amorphous SiO2, reaction Si-O + H2O → Si-OH + H-O of one molecule with one Si-O bond, at one 1.63 Å bond picked for a low transition state, with the attacked Si bonded to 4 O, and the leaving O to 2 Si at an angle of 117° to the bond
functional: r2SCAN on r2SCAN+rVV10 geometries
remark: barely checked against measurements; a learned potential made the glass; probably about 0.2 eV too low, to judge by coupled cluster on molecules; the attacked bond doesn't fully break
ΔE‡ (relative to the separated gas molecule and glass): 0.55 eV
activation energy relative to the molecule's lowest-energy state next to the bond: 0.79 eV